Simulation summary

Compound & Method & Adatom–S bond length (shortest) at the lowest-barrier diffusion transition state [Å] & Perpendicular height at the transition state for the most favourable hop, referenced to the clean surface's highest atom [Å] & Bader charge at the saddle point of the lowest-barrier hop [e] & Hirshfeld spin moment (absolute value) of the diffusing adatom at the top of the lowest hopping barrier [μB] \\
\hline
a single Zn adatom on monolayer WS2 & r2SCAN+rVV10 & 3.38 & 2.97 & 0.06 & 0.00 \\